First-principles data

Compound & Space group & Case & Method & Length of the most stretched Mo–Mo bond at 17.5% shear strain [Å] & Length of the most stretched Mo–Mo bond at 21% shear strain [Å] & Length of the most stretched Mo–Mo bond at 24.5% shear strain [Å] \\
\hline
Mo & Im-3m & in shear on (112) along [11-1], other stresses relaxed & r2SCAN meta-GGA & 3.000 & 3.059 & 3.116 \\